First-principles data

formula	symmetry	case	method	remark	result
Fe2BiSb3F16	Cm, monoclinic	-	PBEsol	-	formation energy -2.17 eV per atom
Ga6P3As2Sb	Pm, monoclinic	neutral P-site vacancy (site 2 of 3), 24-atom cell	r²SCAN	doubtful	cell spin magnetic moment 0.333 Bohr magnetons; maximum atom-resolved spin moment 0.030 Bohr magnetons